Simulation summary

1. the aqueous oxidation of the Si-Si bond of SiF3-SiH3 (a cluster model of silicon) by ClO⁻, 3 further explicit waters, etchant at 1 mol/L, multistep oxidation: ωB97M-V/C-PCM//B3LYP-D4 (remark: this method missed its lab check) ΔG of the reactant complex vs. separated reactants (25 °C) 29.2 kJ mol⁻¹, ΔG(INT) vs. separated reactants (adduct, 25 °C) -30.1 kJ mol⁻¹, Gibbs energy of the second transition state relative to the separated reactants (2 Si-O bonds form, Si-Si breaks, O-Cl breaks and 2 H transfers, 25 °C) 31.2 kJ/mol, ΔG(separated reactants → product complex) at 25 °C -520.9 kJ mol⁻¹
2. zinc-blende InP (space group F-43m), Be on In's site next to O on P's site, charge +2, Cs symmetry, further mode above the host's phonon bands: the 4th highest of 4, largest on a P with 4 In as neighbours: r²SCAN harmonic vibrational frequency 353 1/cm
3. polar Pca2_1 Hf0.5Zr0.5O2(001) slab between the O faces of two RuO2(100) electrodes shorted together, 8 cation planes thick, ordered alloy, rutile RuO2 strained to fit the film, abrupt single-domain model, polarization counted from cubic fluorite, with 1/2 H added for each outermost cation at its top interface: spin-polarized r2SCAN+rVV10 on geometries relaxed without spin (remark: not checked against measurements; an electrode reconstructed; an energy is sensitive to spin) energy of the up-polarized state relative to the down-polarized state 0.37 J m-2
4. carbon diffusion along the CSL heterointerface of Mo(110) and Ta-terminated TaN(0001) in the WC structure, lattices matched 15:14 by surface cells, in-plane rotation 0.4°, TaN lattice strained to fit by 1.4% and -0.7%: GGA-PBEsol (remark: the same calculation in r2SCAN missed its lab check; an idealized interface) energy difference between substitutional C and the most stable state of C there 3.06 eV, interstitial C energy relative to the most stable C site there 0.00 eV
5. perovskite cell of 8 SrTiO3 units with co-substitution of 4 Sr by Na and 4 Ti by Nb, single SQS, zero stress, space group P1, pseudocubic axes with a ≤ b ≤ c: PBEsol on r2SCAN+rVV10 geometries (remark: not checked against measurements) ⟨Z*_aa⟩ of Ti 7.05 e, avg. Ti Born effective charge (BEC, bb component) 6.73 e, average c-axis Born charge of titanium 6.10 e, ⟨Z*_aa⟩ of Nb 8.21 e, avg. Nb Born effective charge (BEC, bb component) 7.96 e, average c-axis Born charge of niobium 7.43 e
6. tantalum nitride (TaN) (space group P-62m), Cu_i: optB86b-vdW on r2SCAN geometries (remark: not checked against measurements; may not be converged with the cell's size; it pushes an atom of N off its site) Cu defect formation energy (reference: elemental bulk Cu) 6.78 eV
7. lithium niobate (LiNbO3) (space group R3c), cleavage on the (10-11) plane, corrugated cut in the LiNbO3-type structure, halves interpenetrating by 0.60 Å, O the outermost species on both sides: r2SCAN+rVV10 on r2SCAN geometries (remark: not checked against measurements; may depend on the slab's thickness; this cut was chosen for its relaxed work, and a flat one may break fewer bonds) ideal work of separation W_sep to create two unrelaxed surfaces 5.07 J m-2
8. HfO2/SiO2 bilayer on (001)-oriented Si0.75Ge0.25 epitaxially strained to the Si lattice, Si atom (bonded to 2 Si at 2.35 to 2.37 Å, 1 Ge at 2.39 Å and 1 Sb at 2.56 Å; bonded to the added Sb; 1.8 Å into the Si0.75Ge0.25 from the Si0.75Ge0.25/SiO2 interface at the channel's upper face) at a Si dangling bond (backed by one Ge, one O and one Si) with Sb in place of the Si (charge 0; 0.3 Å into the Si0.75Ge0.25 from the Si0.75Ge0.25/SiO2 interface at the channel's upper face) in a stack: HSE (remark: one small model of the interface; the alloy is an ordered stand-in) ground-state Si partial charge from intrinsic atomic orbitals -0.13 e
9. reaction [Ge(C6H4O2)(OH)3]⁻ + C6H6O2 ⇌ [Ge(C6H4O2)2(OH)(H2O)]⁻ + H2O in aqueous solution, ligand, in any protonation state: catecholate: r2SCAN-D4/SMD//B3LYP-D4 with 12 explicit outer waters (remark: not checked against measurements, and ωB97M-V/SMD's mean absolute error on binding constants is 2.5 log units) log K at 25 °C 7.6
10. ruthenium (Ru) (space group P6_3/mmc), Al-Ti pair (Al on Ru's site and Ti on Ru's site), supercell of 96 sites, relaxed pair distance 5.05 Å, unrelaxed 5.06 Å, 1 shared host neighbour: RPBE on rescaled r2SCAN geometries (remark: the same calculation in r2SCAN missed its lab check on indium's pairs in Cu and Ag) E_bind (> 0 attractive, < 0 repulsive) 0.039 eV
11. interstitial H in amorphous Sn-Zn oxide (Sn:Zn = 1:1), mean over sites: r²SCAN (remark: a learned potential made the glass; not checked against measurements; the RPA puts such levels lower in energy; some of its traps are shallow in r2SCAN, and may ionise in a larger cell) E_CBM - E(−/+) -0.84 eV, trap depth below E_C of the (+1/-1) level, after any downhill migration hop in each charge state -0.84 eV
12. Co diffusion along the Σ5 (210)[001] symmetric tilt grain boundary in fcc Rh: GGA-PBEsol (remark: the same calculation in r2SCAN missed its lab check) migration barrier of the Co_Rh–V_Rh complex in the [001] direction 1.37 eV, migration barrier of the Co_Rh–V_Rh complex in the [1-20] direction 1.72 eV, diffusion barrier of the Co interstitial or interstitialcy along [001] 1.41 eV, diffusion barrier of the Co interstitial or interstitialcy along [1-20] 2.05 eV
13. rearranged form of amorphous Al2O3 with F, one impact of a neutral 50 eV Ar atom, incident along the normal, on a line that passes 0.41 Å from Al 1.6 Å below the top and 1.94 Å from O 0.8 Å below the top, slab at 0 K, depths below the host's highest atom, negative above it: r2SCAN molecular dynamics (remark: one trajectory, not a mean; a learned potential made the glass) depth of the projectile at t = 0.8 fs -2.24 Å, depth of the projectile at t = 5 fs -1.59 Å, depth of the projectile at t = 9.2 fs -0.94 Å, depth of the projectile at t = 13.4 fs -0.30 Å, depth of the projectile at t = 18.7 fs 0.39 Å, depth of the projectile at t = 19.6 fs 0.47 Å
14. m-hafnium oxide, nearest-neighbor N_i–Nb_Hf pair, charge -1, spin 1/2, about C1 symmetry, nucleus: O with 1 N at 1.43 Å, 1 Nb at 2.00 Å and 3 Hf at 2.44 to 2.86 Å, part of the defect, 2.0 Å from the atom with the most spin: r2SCAN on HSE06 geometries (remark: this charge is never the stable one) eQV_zz/h at the ¹⁷O nucleus -11.6 MHz, spin density integrated over the atom's Voronoi cell -0.007 electrons
15. zircon-type hafnium silicate, nearest-neighbor V_O–Y_Hf pair, charge 0, spin 1/2, about Cs symmetry, nucleus: Hf with 8 O at 2.09 to 2.27 Å, 3.64 Å from the atom with the most spin: PBEsol on HSE06 geometries (remark: this charge is never the stable one; the isotropic part lacks core polarization) ¹⁷⁷Hf Fermi contact hyperfine interaction 27.3 MHz, ¹⁷⁷Hf anisotropic hyperfine parameter b (A∥ = a + 2b) 2.29 MHz
16. BiSbTe3 (space group P2/m), Pd on Bi's site, an ordered alloy, with the pure elements as reservoirs: rev-vdW-DF2 with HSE06 band edges (remark: an unsure finite-size correction; not checked against measurements) defect formation energy with E_F halfway between the VBM and CBM 0.67 eV, lowest-formation-energy charge state at midgap -1 e